Computed values

hybrid DFT (HSE06) gives LuNaCs2F6 (Fm-3m) a calculated smallest direct gap of 9.16 eV.
hybrid DFT (HSE06) gives Si4BiAs5 (Cm) a calculated smallest direct gap of 1.57 eV.
hybrid DFT (HSE06) predicts that Mg2ScO5B (Pm) has a calculated smallest direct gap of 4.43 eV.
hybrid DFT (HSE06) gives RbAuBr3 (I4/mmm) a calculated smallest direct gap of 0.87 eV.